First-principles data

| Crystal | Symmetry | Functional | Remark | Hill-averaged shear modulus GH [GPa] | Hill Young's modulus EH [GPa] | c11 [GPa] | c12 [GPa] | c13 [GPa] | c33 [GPa] |
|---|---|---|---|---|---|---|---|---|---|
| lanthanum titanium telluride (La2TiTe) | R-3m | PET-OMat-S (machine-learned potential) | not the ground state | 12.49 | 33.98 | 55.05 | 27.54 | 31.98 | 79.56 |